First-principles data

Formula	Method	Remark	Reaction energy relative to isolated adsorbed species, without coadsorbate interactions [eV]
surface decomposition of AlCl2F* to AlClF* + Cl* on the Al termination of NiAl(100)	RPBE//rev-vdW-DF2	this method puts whole depositions too far uphill	-0.08